BaCuAgSnGe (space group C2, monoclinic), on the lattice of BaAuAgSnGe by HSE06 hybrid DFT -> theoretical bandgap 0.00 eV
Ti4W5 (space group P-3m1, trigonal) by PET-OMat-S (machine-learned potential) -> lowest zone-center optical phonon frequency (negative if imaginary) 68.09 cm^-1
IrCu (space group P4/nmm, tetragonal) by HSE06 hybrid DFT (remark: doubtful: it includes the strain energy of another functional's geometry) -> E_f 0.05 eV/atom
Ge6SiC (space group P3m1, trigonal), -0.75% biaxial strain in the (0001) plane by r2SCAN meta-GGA -> lowest zone-center optical phonon frequency (negative if imaginary) 56.29 cm^-1
CsGaF4 (space group P4/mmm, tetragonal) by r2SCAN+D4 -> theoretical bandgap 6.46 eV
TaNb3Mo3Pt (space group Pmmm, orthorhombic) by DFT (PBEsol) -> near-Fermi-level density of states (DOS, window half-width ≈ 0.4 eV) 0.719 states/eV per atom, G_H 91.02 GPa, Young's modulus (Voigt–Reuss–Hill average) 242.4 GPa, highest Γ-point phonon frequency of the simulation cell 252.4 cm^-1, enthalpy of mixing ΔH_mix from the Pmmm end members Nb4Mo3Pt and Ta4Mo3Pt -1.345 meV per atom, ν (Hill average) 0.331
Ta2PdAu3 (space group P4mm) by r2SCAN meta-GGA (remark: without LO-TO splitting) -> ω_max(Γ) 171 cm^-1
CaCd2ZnSe4 (space group R3m, rhombohedral), at 4 GPa by PET-MAD-S 1.6 (machine-learned potential) -> cell volume per atom 26.7 Å³/atom
InGa2Al2N5 (space group Imm2, orthorhombic) by DFT (PBEsol) -> G_H 96.81 GPa, Young's modulus (Voigt–Reuss–Hill average) 246.4 GPa, ν (Hill average) 0.273, Vickers hardness (empirical model) 14.62 GPa, longitudinal sound velocity v_l (polycrystalline) 7.596 km s⁻¹, shear sound speed (polycrystalline) 4.247 km s⁻¹
RhTeS2 (space group C2/m, monoclinic) by r2SCAN meta-GGA -> near-Fermi-level density of states (DOS, window half-width ≈ 0.2 eV) 0.290 states/eV per atom, mean carrier speed at the Fermi energy 6.267 10⁵ m/s
Be3Zn3Se5Te (space group P3m1, trigonal) by DFT (PBEsol) -> elastic Debye temperature θ_D 315.3 K
Ge3Se2Te (space group C2/c, monoclinic) by r2SCAN meta-GGA (remark: doubtful: the gap is so narrow that the bands may be inverted) -> directionally averaged hole effective mass (harmonic mean) 0.026 m0
Co2Al2GaSi (space group Imma, orthorhombic) by DFT-LDA -> near-Fermi-level density of states (DOS, window half-width ≈ 0.4 eV) 0.510 states/eV per atom, max. atomic spin moment m_s 0.000 μ_B
LaCu2In3 (space group P6/mmm, hexagonal) by DFT-LDA -> near-Fermi-level density of states (DOS, window half-width ≈ 0.2 eV) 0.350 states/eV per atom
MgBeCd4Se2Te4 (space group C2), +2% uniaxial strain along [010] by r2SCAN meta-GGA -> strain energy 1.086 meV per atom, applied uniaxial stress (σ > 0 for tension) 0.591 GPa
Pb2CdSSe2 (space group I4mm, tetragonal) by MACE-MPA-0 (machine-learned potential) -> lowest zone-center optical phonon frequency (negative if imaginary) -34.31 cm^-1
Na2ScBiS4 (space group P2/m) by MACE-MPA-0 (machine-learned potential) -> lowest zone-center optical phonon frequency (negative if imaginary) 71.85 cm^-1
Ga4AlP2As3 (space group R3m), +3% biaxial strain in the (0001) plane by SevenNet-l3i5 (machine-learned potential) -> lowest zone-center optical phonon frequency (negative if imaginary) 47.00 cm^-1
NbTiFe (space group Imma, orthorhombic) by DFT (PBEsol) -> B_0 188 GPa
MnFe3Ni2Ge2 (space group Fmmm, orthorhombic) by r2SCAN meta-GGA -> E_f -0.14 eV/atom
Cd2Zn3SSe4 (space group Cm) by DFT (PBEsol) -> E_f -0.64 eV/atom
Ir4Cu (space group I4/m, tetragonal) by r2SCAN+D3(BJ) -> cell volume per atom 13.6 Å³/atom
Li2CdGeBr6 (space group R3, rhombohedral), on the lattice of Li2CdSnBr6 by HSE06 hybrid DFT -> theoretical bandgap 3.31 eV
ZnTe (space group F-43m), +1.5% shear strain between [001] and [110] by r2SCAN+D3(BJ)-ATM -> lowest zone-center optical phonon frequency (negative if imaginary) 179.2 cm^-1, mean electronic dielectric constant ε_∞ 7.835, zero-frequency electronic refractive index (directional average) 2.799 [expt.: unstrained ZnTe (cubic (-43m), F-43m): refractive index 2.91 (at 700 nm); unstrained ZnTe (cubic, F-43m): electronic permittivity 7.3 (300 K)]